Computed values

r2SCAN+rVV10 gives monoclinic Ba6SnO2 (C2/m) a barrier to sliding of 5.77 meV/Å² and a barrier to sliding, at the harder gap if there are two of 5.77 meV/Å².

r2SCAN+rVV10 predicts that HfZrSe4 (C2/c) has a barrier to sliding of 0.25 meV/Å² and a barrier to sliding, at the harder gap if there are two of 0.25 meV/Å².

r2SCAN+rVV10 gives hexagonal boron nitride (BN) (P-62c) a barrier to sliding of 0.03 meV/Å² and a barrier to sliding, at the harder gap if there are two of 0.03 meV/Å².

rev-vdW-DF2 predicts that rhombohedral Ba3Cu4 (R-3m) has a barrier to sliding of 0.98 meV/Å² and a barrier to sliding, at the harder gap if there are two of 0.98 meV/Å².